Computed values

At the r²SCAN+rVV10 level, tetragonal Ba2O5PdTi [P4/mmm] shows a ρ_calc of 6.70 g cm⁻³ and a cohesion energy of 5.90 eV atom⁻¹.
At the r2SCAN meta-GGA level, rhombohedral CIn2Pb5Zr2 [R-3m] shows a ρ_calc of 9.68 g cm⁻³, an E_hull (compound itself excluded from the hull) of 57 meV per atom, a cohesion energy of 4.07 eV atom⁻¹ and a D(EF) of 0.44 per eV per atom.